{"compound": "monoclinic Nb3B4", "space_group": "C2/m", "system": "substitutional hafnium impurity at the niobium site (Hf_Nb) (7-fold site), on 1 of 15 sublattice sites", "method": "r²SCAN+SOC", "remark": "doubtful: it includes the strain energy of another functional's geometry", "substitution energy E_sub [eV]": -0.21}
{"compound": "tetragonal K2NiO2(110) surface", "space_group": "I4/mmm", "system": "slab thickness = 5.5 Å", "method": "r²SCAN+rVV10", "largest atomic spin magnetic moment [μB]": 1.331}